Computed values

Within r2SCAN, Mo6KS8 (space group R-3) is found to have a resistivity times mean free path along worst axis of 46.6 ×10⁻¹⁶ Ω m² and a spin polarisation of current of 8 %.
Within r2SCAN, BiSnIn4 (space group Pmmn) is found to have a formation energy of 0.06 eV per atom.